Compound	Case	Method	Remark	Sixth-layer segregation energy, referenced to the ninth layer, negative if favourable [eV]	E_seg (layer 9 → layer 1), with that site's Br released as ½ Br₂(g), negative if favorable [eV]
Br-covered Si(001)-2×1	neutral In atom on Si's site, 2.36 nm² cell	HSE06-D3(BJ)//r2SCAN+rVV10	r2SCAN+rVV10 missed its lab check	-0.04	0.59